ScGa3O6 (R3) by DFT (PBEsol) -> volume 10 Å³ per atom
orthorhombic KCNS, Ca at the K position, 25% Ca doping by r2SCAN meta-GGA -> length of lattice vector a 6.547 angstrom, cell parameter along the b axis 6.443 angstrom, c-axis length 7.329 angstrom, mean dopant-site bond length (CN = 4) 2.525 angstrom, change in cell volume per atom -7.543 %
Ga3AsSb2 (P3m1) by DFT (PBEsol) -> length of lattice vector a 4.228 angstrom, c-axis length 10.35 angstrom
WMoS4 (Cm), 2D form, 1-layer slab by HSE06@PBE -> ionization potential 6.0 eV